Simulation summary

## bare wurtzite ZnO(10-10), ligand transfer O* + GeF4 → O-GeF3* + F*, which hands F to a top Zn atom (originally bonded to 3 O), 1.34 nm² cell
r2SCAN+rVV10 results
d(F–Zn) of the new bond in the product: 1.97 angstrom
d(Ge–O) of the new bond in the product: 1.87 angstrom